gallium(III) arsenide, (110)-oriented surface, thickness t = 10.1 Å
functional: HSE06@PBE
EA: 3.89 eV
experiment: electron affinity 4.07 eV (single crystal, (110) face, photoelectric threshold minus gap)

corundum-type In2O3 (R-3c), (0001) surface, 7.3 Å film
functional: PBEsol
EA: 5.14 eV
experiment: In2O3 (Ia-3): electron affinity 4.5 eV

Ga₂NAs (#156), (112̄0)-oriented surface, thickness t = 3.6 Å
functional: PBE
EA: 3.27 eV

In2GaSb2As (Cm), (010) surface, 6.7 Å film
functional: HSE06+D3(BJ)
EA: 4.19 eV

NaBeAs (#194), (112̄0)-oriented surface, thickness t = 5.7 Å
functional: PBEsol
EA: 3.26 eV

alpha-silver gallium oxide, (112̄0)-oriented surface, thickness t = 6.0 Å
functional: PBEsol
EA: 4.56 eV

Cd2SSe (P3m1), (11-20) surface, 6.4 Å film
functional: PBEsol
EA: 4.05 eV

WSeTe, neutral Se-on-Te antisite (Se(Te)) in a sheet, supercell of 36 atoms at an in-plane biaxial strain of +1.2%
functional: PBEsol
remark: doubtful
EA: 4.04 eV

MgZnO₂ (#8), (010)-oriented surface, thickness t = 4.9 Å
functional: PBEsol
EA: 3.51 eV

Bi₅SbTe₉ (#8), 2D sheet, 1 ML
functional: PBE0@PBE
EA: 3.98 eV

As₂STe₂ (#8), (010)-oriented surface, thickness t = 3.9 Å
functional: LDA
EA: 4.38 eV

magnesium telluride, (001)-cut slab, ~12 Å thick, outermost Te replaced by S
functional: PBE
EA: 3.61 eV

PbSnTe₂ (#166), (112̄0)-oriented surface, thickness t = 8.9 Å
functional: LDA
EA: 4.20 eV

zinc-blende cadmium sulphide (#216), (110)-oriented surface, thickness t = 18.7 Å
functional: PBE+D3
EA: 4.65 eV
experiment: CdS (P63mc): electron affinity 4.5 eV (approximate value)

HfSSe (#8), 2D sheet, 1 ML
functional: rev-vdW-DF2
EA: 5.25 eV

LiScO2 (P41212), (001) surface, 4.9 Å film
functional: rSCAN
EA: 1.48 eV